Calculated properties

B<sub>6</sub>P<sub>2</sub>AsSb<sub>3</sub> (P3m1) (-2.4% (10-10) biaxial strain) was studied in r2SCAN+rVV10, where its cell volume per atom equals 14.5 A^3/atom.